Simulation summary

[DFT (r2SCAN)] CuF₅V (C2/c, no. 15), temperature: 300 (remark: without scattering by spins): largest eigenvalue of κ_lat (r2SCAN, phonon BTE, T = 300 K) = 4.26 W/mK, κL (avg., isotopically pure, 300 K, r2SCAN-BTE) = 3.22 W/mK, r2SCAN-BTE κl ∥ a at 300 K = 1.83 W/mK, component of the lattice thermal conductivity tensor along b at 300 K (DFT-r2SCAN, BTE) = 3.60 W/mK, lattice thermal conductivity along the c axis at 300 K (BTE, r2SCAN) = 3.11 W/mK
[DFT (r2SCAN)] GaAl3As4 (P3m1): largest eigenvalue of κ_lat (r2SCAN, phonon BTE, T = 300 K) = 53.19 W/mK
[r²SCAN+rVV10] MgCdZnAs2 (I41/acd): largest eigenvalue of κ_lat (r2SCAN, phonon BTE, T = 300 K) = 0.88 W/mK
[DFT (r2SCAN)] α-CsSb, temperature: 300: largest eigenvalue of κ_lat (r2SCAN, phonon BTE, T = 300 K) = 0.36 W/mK, κL (avg., isotopically pure, 300 K, r2SCAN-BTE) = 0.25 W/mK, four-phonon scattering fraction for heat-carrying modes at 300 K from the Boltzmann transport equation with r2SCAN = 17.0 %, phonon mean-free-path at a normalised accumulated thermal conductivity of 0.5 at 300 K (Peierls–Boltzmann equation, r²SCAN) = 4.8 nm, r2SCAN-BTE κl ∥ a at 300 K = 0.19 W/mK, component of the lattice thermal conductivity tensor along b at 300 K (DFT-r2SCAN, BTE) = 0.36 W/mK